First-principles data

A Ga atom (bonded to 4 O; 3.80 Å from the defect) (the higher in coupling of 2 such) at interstitial H (charge +1; as a hydroxyl; nearest metals Ga at 2.4 Å, Ga at 2.4 Å, Ga at 2.5 Å, Ga at 2.5 Å and Ga at 2.6 Å) in Ga$_{2}$O$_{3}$ in the amorphous state was studied in LAK on r2SCAN geometries (remark: such values missed their lab check; a learned potential made the glass), where its quadrupole coupling C_Q of ⁷¹Ga equals 17.0 MHz.
A Ga atom (bonded to 4 O; to 5 O without the defect; 2.22 Å from the defect) at an O vacancy (charge +2; the missing O was bonded to 3 Ga; nearest metals Ga at 2.2 Å, Ga at 2.6 Å, Ga at 2.9 Å, Ga at 3.1 Å and Ga at 3.1 Å) in In-Ga-O in the amorphous phase (In:Ga at. ratio 1:5) was studied in DFT-r2SCAN (remark: such values missed their lab check; a learned potential made the glass), where its quadrupole coupling C_Q of ⁷¹Ga equals -15.5 MHz and its field-gradient asymmetry η equals 0.57.
A Ga atom (bonded to 4 O at 1.79 to 1.87 Å) in Ga-Zn-O in the amorphous phase (Ga:Zn at. ratio 5:1) (undefected host, quenched structure no. 8) was studied in LAK on r2SCAN geometries (remark: such values missed their lab check; a learned potential made the glass; the sign means little, as η is near 1), where its quadrupole coupling C_Q of ⁷¹Ga equals -15.2 MHz.
Within HSE06 on r2SCAN geometries, a Ga atom (bonded to 4 O; to 5 O without the defect; 3.02 Å from the defect) at an O vacancy (charge +2; the missing O was bonded to 2 Ga and 1 Zn; nearest metals Zn at 2.2 Å, In at 2.5 Å, Ga at 2.7 Å, Ga at 3.0 Å and Zn at 3.2 Å) in amorphous In-Ga-Zn-O (In:Ga:Zn = 2:3:1) (remark: such values missed their lab check; a learned potential made the glass) is found to have a quadrupole coupling C_Q of ⁷¹Ga of 18.5 MHz.
Within LAK on r2SCAN geometries, a Ga atom (bonded to 4 O and 1 H; to 4 O without the defect; 1.78 Å from the defect) at interstitial H (charge -1; as H on metal; nearest metals Ga at 1.6 Å, Ga at 1.8 Å, Ga at 2.9 Å, Ga at 3.1 Å and In at 3.2 Å) in In-Ga-O in the amorphous phase (In:Ga at. ratio 1:2) (remark: such values missed their lab check; a learned potential made the glass; usually not the lowest form at this charge; includes a lasting rearrangement of the glass; the sign means little, as η is near 1) is found to have a quadrupole coupling C_Q of ⁷¹Ga of 9.5 MHz.
A Ga atom (bonded to 4 O at 1.82 to 1.85 Å) (the higher in coupling of 2 such) in amorphous In-Ga-Zn oxide (In:Ga:Zn = 1:4:1) (defect-free, quenched sample 4) was studied in r2SCAN with semicore states (remark: such values missed their lab check; a learned potential made the glass), where its quadrupole coupling C_Q of ⁷¹Ga equals 14.5 MHz.
A Ga atom (bonded to 4 O; 3.54 Å from the defect) at an O vacancy holding one H (charge +1; as H on metal; the missing O was bonded to 1 Ga and 2 Zn; nearest metals Zn at 1.6 Å, Zn at 1.9 Å, Ga at 2.8 Å, Ga at 3.2 Å and Ga at 3.4 Å) in Ga-Zn-O in the amorphous phase (Ga:Zn at. ratio 1:1) was studied in LAK on r2SCAN geometries (remark: such values missed their lab check; a learned potential made the glass; includes a lasting rearrangement of the glass), where its quadrupole coupling C_Q of ⁷¹Ga equals -14.0 MHz.
Within LAK on r2SCAN geometries, a Ga atom (bonded to 4 O at 1.82 to 1.88 Å) (the 2nd highest in coupling of 4 such) in Ga-Zn-O in the amorphous phase (Ga:Zn at. ratio 2:1) (undefected host, quenched structure no. 3) (remark: such values missed their lab check; a learned potential made the glass; the sign means little, as η is near 1) is found to have a quadrupole coupling C_Q of ⁷¹Ga of -13.1 MHz.